Calculated properties

formula, case, theory, average relative displacement of anions and cations on polarization reversal [angstrom], mean effective charge of an anion over its switching displacement [e]
HfO2 in space group Pca2₁ (No. 29), "(001)-oriented film under +3% epitaxial (biaxial) strain, coherent switching in which polar and spacer layers interchange", r²SCAN+rVV10, 0.493, -1.81